Within rev-vdW-DF2, LaPd (P63/mmc, hexagonal) is found to have a calculated band gap of 0.00 eV.
Ga4Al2AsSb5 (C2, monoclinic) (-0.5% biaxial strain in the (001) plane) was studied in rev-vdW-DF2, where its calculated band gap equals 0.34 eV.
rhombohedral Sb2Te3 (R-3m) (+2.25% shear strain between [1-100] and [0001]) was studied in HSE06+D3, where its calculated band gap equals 0.37 eV. Measurements on unstrained Sb2Te3 (tetradymite, R-3m) find a band gap of 0.3 eV (298 K).
Cd3HgZn3S7 (R3m) was studied in HSE06, where its calculated band gap equals 1.71 eV.
Co2Ni3Al4 (Pmmm) was studied in PBEsol+DMFT, where its calculated band gap equals 0.00 eV.
Na4HF3 (Pm-3m, cubic) was studied in B1WC, where its calculated band gap equals 6.56 eV.
Within HSE06, Ca2Au2AsSb (P3m1, trigonal) (+3% biaxial strain in the (0001) plane, other dimensions held) is found to have a calculated band gap of 0.00 eV.
Within r2SCAN, WSn2O6 (P42/mnm, tetragonal) is found to have a calculated band gap of 0.00 eV.
Within LDA, H2Zn2O3 (P-3m1) is found to have a calculated band gap of 1.52 eV.
Within HSE06, La4SbTe3 (Cmmm) is found to have a calculated band gap of 0.00 eV.
Within PBEsol, Ag4CuNiSn2 (Pm) (+1% uniaxial strain along [100]) is found to have a calculated band gap of 0.00 eV.
Mo5Ag2 (C2/m, monoclinic) (on the lattice of Mo5Cu2) was studied in HISS, where its calculated band gap equals 0.00 eV.